Within a collision-limit estimate on PBE0-D3(BJ), the gas-phase reaction HfCl3Br → HfCl2Br + Cl (remark: not checked against measurements) is found to have a log10 of an upper bound on the high-pressure rate constant in s⁻¹ at 200 °C of -37.8, a log10 of an upper bound on the high-pressure rate constant in s⁻¹ at 300 °C of -28.3 and a log10 of an upper bound on the high-pressure rate constant in s⁻¹ at 400 °C of -21.5.